Calculated properties

At the RPBE-D3//r2SCAN+rVV10 level, Ta(NMe2)5 adsorbed on amorphous InGaZnO4 with 6.9 OH per nm² (coverage 0.86 per nm², intact) (remark: not checked against measurements; one small patch, and a learned potential made the glass; the surface is metastable, as it has a lower form; at best metastable, as a reacted form is lower in r2SCAN+rVV10) shows an adsorption energy E_ads (negative = exothermic) of -1.62 eV. At the rev-vdW-DF2 level, H2 adsorbed on the Si-terminated NiSi2(111) surface (remark: this method missed its lab check) shows an E_ads (negative if bound) of -0.05 eV.